DFT results

Within r²SCAN+rVV10, the reaction [C4H10Si]H* + MoO2Cl2 → [C4H10Si]MoO2Cl* + HCl at a full inhibitor layer of butylsilane (bound by SiH3(nBu) → SiC4H11* + ½ H2; 5.6 per nm²) on bare TiN(100) (1.78 nm² cell) (remark: not checked against measurements; the reference layer relaxed to a lower form; the top may be a constrained point on the way into the layer) is found to have a transition-state energy (relative to the separated reactants) of 2.66 eV. The reaction [C6H5O3P]H* + MoO2Cl2 → [C6H5O3P]MoO2Cl* + HCl at a full inhibitor layer of phenylphosphonic acid (bound by PhPO3H2 + OH* → PC6H6O3* + H2O; 3.4 per nm²), less one molecule per cell, on amorphous SiO2 with 4.1 OH per nm² (1.45 nm² cell) was studied in ωB97M-V//r²SCAN+rVV10 (remark: not checked against measurements; one patch of a glass that a learned potential made; the slab has a lower form), where its transition-state energy (relative to the separated reactants) equals -0.41 eV and its activation barrier (from the adsorbed state) equals 1.07 eV. Within optB88-vdW//r²SCAN+rVV10, the reaction O-[C3H9Si]* + InCp → O-In* + [C3H9Si]C5H5 (InCp = (cyclopentadienyl)indium) at a full inhibitor layer of (dimethylamino)trimethylsilane (bound by SiMe3(NMe2) + H* → SiC3H9* + C2H7N; 2.5 per nm²) on amorphous HfO2 with 6.7 OH/nm² (lateral cell area: 1.19 nm²) (remark: not checked against measurements; a higher saddle may lie on the way; from a constrained structure, not a true saddle; one patch of a glass that a learned potential made) is found to have a transition-state energy (relative to the separated reactants) of 1.98 eV and an activation barrier (from the adsorbed state) of 2.79 eV. The reaction [C9H21NO3Si]H* + Ru(EtCp)2 → [C9H21NO3Si]Ru(EtCp)* + EtCpH (Ru(EtCp)2 = bis(ethylcyclopentadienyl)ruthenium) at a full inhibitor layer of (3-aminopropyl)triethoxysilane (bound by APTES → SiC9H22NO3* + ½ H2; 1.3 per nm²) on bare Ru(0001) surface (lateral cell area: 1.57 nm²) was studied in rev-vdW-DF2//r²SCAN+rVV10 (remark: not checked against measurements; from a constrained structure, not a true saddle), where its transition-state energy (relative to the separated reactants) equals 1.97 eV and its activation barrier (from the adsorbed state) equals 2.80 eV. The reaction AlMe3 → AlMe2* + Me* (AlMe3 = trimethylaluminium) at a full inhibitor layer of aniline (bound by aniline → C6H6N* + ½ H2; 2.7 per nm²), less one molecule per cell, on bare W(110) surface (lateral cell area: 1.48 nm²) was studied in optB88-vdW//r²SCAN+rVV10 (remark: not checked against measurements), where its transition-state energy (relative to the separated reactants) equals -1.62 eV, its activation barrier (from the adsorbed state) equals 0.10 eV and its reaction energy (from the separated reactants to the adsorbed products) equals -1.84 eV. The reaction [C4H3S]* + Ru(tmm)(CO)3 → [C4H3S]Ru(tmm)(CO)2* + CO (Ru(tmm)(CO)3 = tricarbonyl(trimethylenemethane)ruthenium) at a full inhibitor layer of thiophene (bound by thiophene → C4H3S* + ½ H2; 4.7 per nm²), less one molecule per cell, on bare Cu(111) surface (lateral cell area: 1.48 nm²) was studied in r²SCAN+rVV10 (remark: not checked against measurements; an unconfirmed saddle), where its transition-state energy (relative to the separated reactants) equals 1.39 eV and its activation barrier (from the adsorbed state) equals 1.94 eV.